According to r2SCAN, Cu2O(SeO4) in C2/m, No. 12 has an elastic modulus c46 of 20.0 GPa.
According to r2SCAN+U, La3Ni2O7 in I4/mmm, No. 139 has an elastic modulus c11 of 309 GPa, an elastic modulus c12 of 81.7 GPa, an elastic modulus c13 of 128 GPa, an elastic modulus c33 of 267 GPa, an elastic modulus c44 of 82.5 GPa and an elastic modulus c66 of 73.5 GPa.
At the r2SCAN+U level, CuCoP2O7 in P1, No. 1 shows an elastic modulus c24 of -15.4 GPa, an elastic modulus c25 of 17.1 GPa, an elastic modulus c26 of 30.7 GPa, an elastic modulus c34 of -6.0 GPa, an elastic modulus c35 of 51.5 GPa and an elastic modulus c36 of 19.1 GPa.
At the r2SCAN level, Li8PtO6 in R-3, No. 148 shows an elastic modulus c11 of 198 GPa, an elastic modulus c12 of 69.8 GPa, an elastic modulus c13 of 67.1 GPa, an elastic modulus c33 of 172 GPa, an elastic modulus c44 of 81.5 GPa and an elastic modulus c14 of 1.9 GPa.
At the r2SCAN level, Cu7Ag in C2/m, No. 12 shows an elastic modulus c11 of 184 GPa, an elastic modulus c12 of 139 GPa, an elastic modulus c13 of 129 GPa, an elastic modulus c22 of 222 GPa, an elastic modulus c23 of 100 GPa and an elastic modulus c33 of 221 GPa.
According to r2SCAN, Ti5TaC3 in C2/m has an elastic modulus c46 of 13.2 GPa.
At the r2SCAN+rVV10 level, C10H12O4 in P-1, No. 2 shows an elastic modulus c24 of 0.9 GPa, an elastic modulus c25 of 4.7 GPa, an elastic modulus c26 of -0.4 GPa, an elastic modulus c34 of 0.1 GPa, an elastic modulus c35 of -14.0 GPa and an elastic modulus c36 of 0.7 GPa.
According to r2SCAN, Ca3Zn8In3 in Immm, No. 71 has an elastic modulus c11 of 110 GPa, an elastic modulus c12 of 52.4 GPa, an elastic modulus c13 of 14.6 GPa, an elastic modulus c22 of 74.0 GPa, an elastic modulus c23 of 41.3 GPa and an elastic modulus c33 of 119 GPa.